First-principles data

hexagonal FeTaGe in P6_3mc, #186, (11-20) surface, d_slab = 8.1 Å / HSE06 / average DOS within approximately ±0.2 eV of the Fermi level: 0.301 states/eV per atom / degree of spin polarisation around EF: -40.78 % / largest single-site spin moment (m_max): 3.212 μB
orthorhombic HfAgCuRb2Te4 in C222, #21 / r2SCAN / GH: 12.36 GPa / E_Hill: 31.32 GPa / mixing energy relative to Rb2Cu2HfTe4 and Rb2Ag2HfTe4 in the C222 structure: -2.108 meV atom⁻¹ / VRH Poisson's ratio: 0.267 / polycrystalline longitudinal elastic wave velocity vl: 2.625 km s⁻¹ / polycrystalline transverse sound velocity: 1.480 km s⁻¹